With HSE06 ΔSCF on r²SCAN+rVV10 geometries, we obtain for a surface Hf atom (bonded to 5 F and O, and to Cl of the adsorbate; 1.8 Å below the adsorbate-free surface's top heavy atom) beside intact adsorbed ZrCl4 on amorphous HfO₂ surface at a coverage of 6.7 F atoms per nm² (adsorbed at an areal density of 0.84/nm²) (remark: its lab check passed, but had no case like this; one small patch, and a learned potential made the glass; the surface is metastable, as it has a lower form; its calibration, in a metal, may not carry over; a bond of the surface opens; less sure for a transition metal in a compound) a Hf 4f7/2 core-level binding energy (CLBE, from the surface's pre-adsorption vacuum level, aligned to one measured peak) of 23.17 eV.